Formula & Symmetry & System & Method & Remark & Result \\
\hline
thallium hexafluorogermanate (Tl2GeF6) & Fm-3m & (110) surface plane, 12.0 Å thick layer & WC & - & electron affinity χ 3.0 eV \\
GaTi4C2 & Cmcm & neutral Va_Ti (4-fold site), 42-site supercell & HSEsol & - & average DOS within approximately ±0.4 eV of the Fermi level 0.366 states/eV per atom \\
Pt2Hf2S3Se5 & Cm & atomically thin sheet, 1 layer thick & sX-LDA & doubtful & ionization energy 6.1 eV \\
Co5Mn & P4/mmm & - & PBEsol & doubtful & lowest Γ-point phonon frequency excluding acoustic modes (imaginary reported as negative) 126.9 cm-1 \\
Ge2Si10H3 & - & atomically thin sheet, bromine replacing the outermost hydrogen & sX-LDA & - & electron affinity χ 5.0 eV \\
Ti2PtAl3 & P63/mmc & (10-10) surface, 13.4 Å film & MACE-MPA-0 (machine-learned potential) & - & specific surface energy 1.6 J/m^2 \\
Mn2Ca3O7 & Cmc21 & - & PBEsol+DMFT & not the ground state & maximum PM-phase persistent d-shell moment 2.909 μ_B; largest instantaneous d-shell moment m_inst 3.118 μ_B \\
ordered InP0.75Sb0.25 & P1 & Al_In (site 1 of 8), 1 out of 16 & LDA & doubtful: it includes the strain energy of another functional's geometry & substitution energy E_sub -0.5 eV \\